DFT results

surface reaction AlH₃_ads → AlH₂_ads + H_ads on single-crystal Ru(0001) / optB88-vdW//rev-vdW-DF2 (remark: the same calculation in rev-vdW-DF2 missed its lab check) / activation energy from the adsorbed reactant: 0.10 eV / saddle-point energy with respect to the gaseous reactant: -3.44 eV
ligand-dissociation step Rh(cyclo[C(CH₂)CHCHCHCH])* ⟶ Rh* + cyclo[C(CH₂)CHCHCHCH]* at the Rh(111) surface / rev-vdW-DF2 (remark: this method missed its lab check; the saddle has no imaginary mode on a rigid slab) / activation energy from the adsorbed reactant: 0.40 eV
SiCl₃CH₃* dissociation to CH₃* + SiCl₃* on NbSi₂(101̄2)-Si / rev-vdW-DF2 (remark: this method missed its lab check; a lower path, on which other bonds change too, may exist; only an estimate, as no saddle converged) / activation energy from the adsorbed reactant: 1.47 eV / saddle-point energy with respect to the gaseous reactant: 1.04 eV
the reaction CH3C(CH2)NH2* → CH3C(CH2)NH* + H* on Ni/Si-terminated NiSi(111) / r2SCAN+rVV10//rev-vdW-DF2 (remark: the same calculation in rev-vdW-DF2 missed its lab check) / activation energy from the adsorbed reactant: 1.28 eV / saddle-point energy with respect to the gaseous reactant: -1.40 eV
reaction Mo(C6H6)2* → Mo(cyclo[CCHCHCHCHCH])(C6H6)* + H* on Mo(110) precovered with 4.6 H per nm², 1.75 nm² cell / optB88-vdW//rev-vdW-DF2 (remark: the same calculation in rev-vdW-DF2 missed its lab check on clean surfaces' barriers) / activation energy from the adsorbed reactant: 0.84 eV / difference in gas-referenced transition-state energy between the covered and clean surfaces (covered − clean): 0.21 eV
the reaction Mo((CH3)3CN)2(N(CH3)2)2(NH)* → Mo((CH3)3CN)2(HN(CH3)2)(N(CH3)2)N* on Mo/N-terminated β-Mo2N(001) / r2SCAN+rVV10//rev-vdW-DF2 (remark: the same calculation in rev-vdW-DF2 missed its lab check; further bonds break past the saddle) / activation energy from the adsorbed reactant: 0.88 eV
Al(CH₃CH(CH₂)CH₃)2* → Al(CH₃CH(CH₂)CH₃)* + CH₃CH(CH₂)CH₃* on the Al/Sc-terminated Al₃Sc(111) surface / r2SCAN+rVV10//rev-vdW-DF2 (remark: the same calculation in rev-vdW-DF2 missed its lab check) / activation energy from the adsorbed reactant: 0.83 eV
Ta(CH₃O)* + NH* formation from Ta(CH₃O)(NH)* on the (101̄1) plane of ε-TaN with a terminating N layer / RPBE//rev-vdW-DF2 (remark: the saddle has no imaginary mode on a rigid slab) / activation energy from the adsorbed reactant: 0.87 eV
reaction Al(hfac)* → Al* + hfac* on Ir(111), hfac: hexafluoroacetylacetonate / r2SCAN+rVV10//rev-vdW-DF2 (remark: the same calculation in rev-vdW-DF2 missed its lab check) / activation energy from the adsorbed reactant: 1.65 eV
surface reaction COOH_ads → CO_ads + OH_ads at the N/Ti-terminated (100) surface of TiN / rev-vdW-DF2 (remark: this method missed its lab check; the saddle is mainly another motion than the bond's breaking) / activation energy from the adsorbed reactant: 0.40 eV
CH₃N(CH₃)CH₂CHN(CH₃)CH₃_ads → CH₃N(CH₃)CH₂CHN(CH₂)CH₃_ads + H_ads on silicon-terminated NiSi₂(111) / optB88-vdW//rev-vdW-DF2 (remark: the same calculation in rev-vdW-DF2 missed its lab check) / activation energy from the adsorbed reactant: 1.07 eV
reaction Ni(tmeda)Cl2* → NiCl2* + tmeda* on Ni-terminated δ-Ni2Si(100) (axes b < a < c), tmeda: tetramethylethylenediamine / r2SCAN+rVV10//rev-vdW-DF2 (remark: the same calculation in rev-vdW-DF2 missed its lab check; may be bound too weakly, as this method favours another spin; the path may rise further; only an estimate, as no saddle converged; the top lies below the separated reactants or products) / activation energy from the adsorbed reactant: -0.02 eV / saddle-point energy with respect to the gaseous reactant: -2.34 eV
decomposition of adsorbed CC(O)C(O)O to adsorbed CCO and adsorbed CO₂ on the Cu(111) surface / r2SCAN+rVV10//rev-vdW-DF2 (remark: the same calculation in rev-vdW-DF2 missed its lab check) / activation energy from the adsorbed reactant: 0.11 eV
the reaction CH3N(CH2)CH3* → CH3N(CH)CH3* + H* on Al/Rh-terminated RhAl(110) / rev-vdW-DF2 (remark: this method missed its lab check) / activation energy from the adsorbed reactant: 0.68 eV
Mo(PF₃)₂* dissociation to Mo(PF₃)* + PF₃* on Mo₃Si(110)-Si / optB88-vdW//rev-vdW-DF2 (remark: the same calculation in rev-vdW-DF2 missed its lab check) / activation energy from the adsorbed reactant: 1.08 eV
the reaction SiCl3* → SiCl2* + Cl* on Ni(111) / r2SCAN+rVV10//rev-vdW-DF2 (remark: the same calculation in rev-vdW-DF2 missed its lab check) / activation energy from the adsorbed reactant: 0.01 eV
the reaction CHNH* → HCN* + H* on Al/Co-terminated CoAl(110) / optB88-vdW//rev-vdW-DF2 (remark: the same calculation in rev-vdW-DF2 missed its lab check) / activation energy from the adsorbed reactant: 1.34 eV